Computed values

Calculations on MgZr3NiIr2Al2 [Amm2] with r2SCAN meta-GGA yield a real part of the dielectric constant at a wavelength of 633 nm of 0.78 and a dielectric loss factor ε″ at 633 nm wavelength of 26. With r2SCAN meta-GGA, we obtain for ScHfAl [P63/mmc] a number of 3d electrons per scandium atom in filled states of 1.9, a Sc 3d-band center vs. EF (occupied states) of -1.45 eV, a number of 5d electrons per hafnium atom in filled states of 3.0, a Hf 5d-band center vs. EF (occupied states) of -1.51 eV, a number of 3p electrons per aluminum atom in filled states of 2.6 and an Al 3p-band center vs. EF (occupied states) of -2.06 eV. With r2SCAN meta-GGA, we obtain for CuAl6Si2 [P-62m] a volume-normalised absorption cross-section of a small spherical particle in water over 400–700 nm of 5.9 μm²/μm³ and a volume-normalised absorption cross-section of a small spherical particle in water over 700–1350 nm of 2.3 μm²/μm³. With r2SCAN meta-GGA, we obtain for ZrNbAs [Pnma] an interband imaginary permittivity ε″ at 0.5 eV of 62, an interband imaginary permittivity ε″ at 0.75 eV of 43, an interband imaginary permittivity ε″ at 1 eV of 33, an interband imaginary permittivity ε″ at 1.25 eV of 26, an interband imaginary permittivity ε″ at 1.5 eV of 25 and an interband imaginary permittivity ε″ at 2 eV of 23. With r2SCAN meta-GGA, we obtain for Ti5CoGa4 [P4/mmm] a B0 of 130 GPa. Calculations on IrAt3 [C2/m] with r2SCAN+rVV10 yield a number of 5d electrons per iridium atom in filled states of 8.0, a barycentre of the filled part of the Ir 5d band referenced to the valence band edge Ev of -2.43 eV, a number of 6p electrons per astatine atom in filled states of 5.0 and a barycentre of the filled part of the At 6p band referenced to the valence band edge Ev of -2.82 eV. Calculations on RbGa(HPO3)2 [P63mc] with r2SCAN meta-GGA yield a number of 1s electrons per hydrogen atom in filled states of 1.1, a barycentre of the filled part of the H 1s band referenced to the valence band edge Ev of -4.03 eV, a number of 3p electrons per phosphorus atom in filled states of 1.5, a barycentre of the filled part of the P 3p band referenced to the valence band edge Ev of -5.43 eV, a number of 2p electrons per oxygen atom in filled states of 5.0 and a barycentre of the filled part of the O 2p band referenced to the valence band edge Ev of -2.80 eV. Calculations on FeRuPtAl [F-43m] with r2SCAN meta-GGA yield a magnitude of the Fe spin magnetic moment with spin-orbit coupling of 3.36 Bohr magnetons, a magnitude of the Ru spin magnetic moment with spin-orbit coupling of 0.91 Bohr magnetons, a magnitude of the Pt spin magnetic moment with spin-orbit coupling of 0.30 Bohr magnetons and a net spin magnetisation including spin-orbit coupling of 4.53 μB per formula unit. Calculations on erniggliite (Tl2SnAs2S6) with r2SCAN+rVV10 shifted to the HSE06 gap yield a long-wavelength limit of the optical refractive index n∞ of 2.77, an optical dielectric constant of 7.69, a refractive index at 589 nm of 3.26, a long-wavelength birefringence of 0.153, a birefringence at a wavelength of 589 nm of 0.228 and a threshold energy for direct absorption of 1 per micrometer of 1.93 eV. With r2SCAN+U, we obtain for FeAu2F8 [P21/c] a ρ of 6.36 g/cm^3. With r2SCAN meta-GGA, we obtain for BaMnGe2S6 [C2/c] a Vzz at the Ba nucleus of 9.65 ×10²¹ V/m², an EFG asymmetry (Ba) of 0.06, a size of the Ba NMR quadrupolar coupling CQ of 55.1 MHz, a position of the highest-frequency peak in the barium NQR spectrum of 27.5 MHz, a Vzz at the Mn nucleus of -2.46 ×10²¹ V/m² and an EFG asymmetry (Mn) of 0.33. With r2SCAN meta-GGA, we obtain for Hf2Ru5GaB2 [P4/mbm] an interband imaginary permittivity ε″ at 3 eV of 20 and an interband imaginary permittivity ε″ at 5 eV of 11. With r2SCAN meta-GGA, we obtain for GdFe2Ge2 [I4/mmm] a Vzz at the Ge nucleus of 7.40 ×10²¹ V/m², an EFG asymmetry (Ge) of 0.00, a size of the Ge NMR quadrupolar coupling CQ of 35.1 MHz and a position of the highest-frequency peak in the germanium NQR spectrum of 5.85 MHz. Calculations on BiInS [C2/m] with r2SCAN+rVV10 shifted to the HSE06 gap yield a long-wavelength limit of the optical refractive index n∞ of 3.26, an optical dielectric constant of 10.6, a refractive index at 589 nm of 3.78, a long-wavelength birefringence of 0.307, a birefringence at a wavelength of 589 nm of 0.390 and a threshold energy for direct absorption of 1 per micrometer of 1.03 eV. With r2SCAN meta-GGA, we obtain for LiEuCo4P4 [P4/mmm] a L* of 75, a CIELAB a* (+ red, − green) of 1, a CIELAB b* of 8 and a chroma C* of 8. Calculations on C10H16N2S2 [C2/c] with r2SCAN+rVV10 yield a calculated minimum vertical gap between the valence and conduction bands of 3.18 eV. Calculations on GaZrS [P4/nmm] with r2SCAN meta-GGA yield an unscreened Drude plasma energy of 4.58 eV, an unscreened plasma energy (minimum over polarisation directions) of 1.17 eV, a lowest bulk plasmon energy of 19.02 eV, a total solar absorptance of an opaque surface of 50 %, a luminous transmittance T_lum for a 10 nm thin film of 38 % and a hyperbolic bandwidth of 0.83 eV. Calculations on Rb2NbI4Cl2 [C2/m] with r2SCAN+rVV10 shifted to the HSE06 gap yield a refractive index n for 589 nm light polarised at 18° to the c axis of 2.04, an index of refraction at 23° to the a-axis for a wavelength of 589 nm of 2.25 and a principal refractive index at 589 nm (21° from b) of 2.30. Calculations on Ba2Au3Zn4Al [P-4m2] with r2SCAN meta-GGA yield a size of the Al NMR quadrupolar coupling CQ of 6.83 MHz and a position of the highest-frequency peak in the aluminum NQR spectrum of 2.05 MHz. Calculations on V6Mn5Ni [Immm] with r2SCAN meta-GGA yield a minimum V–Mn interatomic distance of 2.54 Å and a minimum V–Ni interatomic distance of 2.56 Å. Calculations on MnPt3Zn4 [I4/mmm] with r2SCAN meta-GGA yield a magnitude of the Mn spin magnetic moment with spin-orbit coupling of 3.88 Bohr magnetons and a net spin magnetisation including spin-orbit coupling of 3.72 μB per formula unit. With r2SCAN meta-GGA, we obtain for Sc6TiIn5 [Cmmm] a B0 of 74 GPa. With r2SCAN meta-GGA, we obtain for CaAcPS [R3m] a r2SCAN band gap without spin-orbit coupling of 1.23 eV. Calculations on KSeO3F [P-3m1] with r2SCAN meta-GGA yield a number of 2p electrons per fluorine atom in filled states of 5.5 and a barycentre of the filled part of the F 2p band referenced to the valence band edge Ev of -3.94 eV. Calculations on Ba3CeU2O9 [P3m1] with HSE06 hybrid DFT yield a calculated band gap of 2.01 eV. Calculations on CoPd3 [Pm-3m] with r2SCAN meta-GGA yield a mean Co Bader volume of 11.0 Å³ and a mean Pd Bader volume of 15.3 Å³. With r2SCAN meta-GGA, we obtain for ScMgSn [P63/mmc] a density of states at the Fermi level of 0.42 per eV per atom. With r2SCAN meta-GGA, we obtain for CsHIF7 [P-1] a shear modulus G of 5.6 GPa, a Young's modulus of 14.8 GPa, a ν of 0.32, a ρ of 3.94 g/cm^3, a bulk modulus under hydrostatic loading of 13.3 GPa and a universal anisotropy of 1.4. With r2SCAN+U+rVV10, we obtain for Tl2MnGeBr6 [R-3] a minimum Mn–Br interatomic distance of 2.66 Å, a minimum Ge–Br interatomic distance of 2.76 Å and a minimum Tl–Br interatomic distance of 3.29 Å. Calculations on Co2Br3Cl [Pmm2] with r2SCAN+U+rVV10 yield a calculated band gap of 2.67 eV. With r2SCAN meta-GGA, we obtain for NaGdTiO4 [Pbcm] a formation energy relative to the convex hull of 13 meV/atom, a crystal binding energy relative to isolated atoms of 6.24 eV/atom and a ρ of 5.49 g/cm^3. With HSE06 hybrid DFT, we obtain for RbNi3(CO3)4 [R32] a calculated bandgap Eg for a single spin orientation of 5.15 eV.